Computed values

Formula; Space group; Case; Theory; Result
cubic LuHO; #216; temperature: 300, grain: 20, mass of: H, mass: 19.0; Boltzmann equation in r2SCAN, with H's mass set to 19; "Tr(κph)/3 at T = 300 K from the phonon Boltzmann equation at the r2SCAN level, with one atomic species assigned a different mass 16.74 W/(m·K); r2SCAN Boltzmann-transport lattice thermal conductivity κl along the best-conducting direction at 300 K after mass substitution on one element 16.74 W/(m·K); lattice thermal conductivity along the least conductive direction at 300 K (BTE, r2SCAN, one element's atomic mass modified) 16.74 W/(m·K); r2SCAN-BTE phonon thermal conductivity anisotropy factor (highest/lowest direction) at 300 K after changing the atomic mass of one element 1.00; isotopically pure average lattice thermal conductivity at 300 K (r2SCAN, BTE, one element's mass changed) 16.78 W/(m·K); mean phonon Γ/ω at 300 K (r2SCAN BTE, atomic mass of one species altered) 1.60 %"
orthorhombic BaIn4Te7; #31; -; hybrid DFT (HSE06); "calculated smallest direct band-gap energy Eg,dir 1.59 eV; bandgap calculated with spin–orbit coupling (SOC) 1.37 eV"
K2BaO; P4/nmm; -; DFT (r2SCAN); net spin moment 0.0 μ_B/atom
monoclinic RuIr4Te6Se4; #12; -; r2SCAN+rVV10; net spin moment 0.0 μ_B/atom
rhombohedral Sc5W3IrHg; #160; -; r2SCAN+rVV10; atomic volume 18 Å³ per atom
BeGa2O4; P21/m; -; DFT (r2SCAN); B0 161 GPa
trigonal Mg3Al13O2; #164; -; DFT (r2SCAN); phonon-limited resistivity at 300 K along the most conductive direction (r2SCAN, with any spin-orbit correction) 5.19 μΩ·cm
triclinic Ca9Sn3Si4O16I8; #1; -; r2SCAN+rVV10; decomposition energy (negative if stable) 27 meV/atom
monoclinic ordered Cd0.375Zn0.625Br2; #11; -; r2SCAN+rVV10; net spin moment 0.0 μ_B/atom
Al4SbAs3; Pmn21; -; DFT (r2SCAN); clamped-ion permittivity ε∞ computed with the r2SCAN functional 8.78
cubic Ba7Bi8O24; #221; -; DFT (r2SCAN); "shear modulus G 64 GPa; Young's modulus (Y) 163 GPa"
hexagonal Zr4Mo3Tc5; #187; spin-orbit: if heavy; phonons alone in r2SCAN, at 300 K; "phonon-limited electrical resistivity at 300 K 206.45 μΩ·cm; electron mean free path at 300 K 1.0 nm"
rhombohedral Pb6TeO6F6; #148; -; DFT (r2SCAN); atomic volume 17 Å³ per atom
stannite Cu2HgSnTe4; -; temperature: 300, bands: hse06, doping: 20; Boltzmann transport in two models of scattering (r2SCAN's bands fitted to HSE06's, with spin-orbit coupling); dual-sign Seebeck coefficient at 300 K -150 μV/K
trigonal AgSnSbSe3; #156; -; r2SCAN+rVV10; atomic volume 25 Å³ per atom
CoIrSb5As; C2/m; -; hybrid DFT (HSE06); "calculated smallest direct band-gap energy Eg,dir 0.29 eV; bandgap calculated with spin–orbit coupling (SOC) 0.32 eV"